Calculated properties

According to DFT-r2SCAN, the (0001) hexagonal Co3GeSi2 surface in P6/mmm (spin-unpolarized) has a γ_surf of 2.05 J/m².

At the r2SCAN+rVV10 level, the (01-13) trigonal In8Te surface in P-3m1 shows a γ_surf of 0.45 J/m².

At the DFT-r2SCAN level, the (211) surface of Mo3Sb in Pm-3n shows a γ_surf of 1.90 J/m².

According to r2SCAN+rVV10, the (101) surface of Li3IrPd4Cd4In4 in P4/mmm has a γ_surf of 1.21 J/m².

According to r2SCAN+U+rVV10, the (110) surface of cuprite (Cu2O) has a γ_surf of 1.13 J/m².

According to DFT-r2SCAN, the (100) surface of Co2WN3 in Cmc21 has a γ_surf of 0.82 J/m².

At the DFT-r2SCAN level, the (211) surface of YIrB2 in Amm2 shows a γ_surf of 1.61 J/m².

At the DFT-r2SCAN level, the (100) monoclinic Ru2O5 surface in C2/c shows a γ_surf of 1.10 J/m².

At the r2SCAN+rVV10 level, the (101) tetragonal K2SeCl4 surface in I4/mmm shows a γ_surf of 0.17 J/m².

At the DFT-r2SCAN level, the (001) orthorhombic Au6Cu6Y surface in Immm shows a γ_surf of 1.15 J/m².

At the DFT-r2SCAN level, the (0001) trigonal Au12Ba2Ge7 surface in P-3 shows a γ_surf of 0.60 J/m².

According to DFT-r2SCAN, the (010) triclinic IrNi3As4S4 surface in P1 (spin-unpolarized) has a γ_surf of 0.61 J/m².

According to r2SCAN+rVV10, the (13-3) monoclinic Al2GaSb3 surface in Cc has a γ_surf of 0.74 J/m².

At the DFT-r2SCAN level, the (210) orthorhombic RhYO3 surface in Pnma shows a γ_surf of 2.00 J/m².

According to DFT-r2SCAN, the (110) orthorhombic Nb3SmO9 surface in Pna21 has a γ_surf of 1.17 J/m².

According to DFT-r2SCAN, the (001) orthorhombic MgS surface in Pnma has a γ_surf of 0.50 J/m².

According to r2SCAN+rVV10, the (10-10) rhombohedral Bi3Sr7KTe3 surface in R3 (remark: may be polar) has a γ_surf of 0.67 J/m².

At the r2SCAN+rVV10 level, the (11-20) rhombohedral Bi4Te3Se3 surface in R3m shows a γ_surf of 0.56 J/m².

According to DFT-r2SCAN, the (101) surface of ThTaN3 in Pnma has a γ_surf of 1.74 J/m².

At the DFT-r2SCAN level, the (401) surface of Ti3Al7 in C2/m shows a γ_surf of 1.41 J/m².

At the r2SCAN+rVV10 level, the (012) orthorhombic SnZnCs2S4 surface in Fddd shows a γ_surf of 0.24 J/m².

According to r2SCAN+rVV10, the (001) surface of Ta2Se in P4/nmm has a γ_surf of 0.28 J/m².

According to DFT-r2SCAN, the (221) orthorhombic AlTm3O6 surface in Cmc21 (remark: may be polar) has a γ_surf of 1.44 J/m².

According to DFT-r2SCAN, the (114) tetragonal Ga6La surface in I4/mmm has a γ_surf of 0.54 J/m².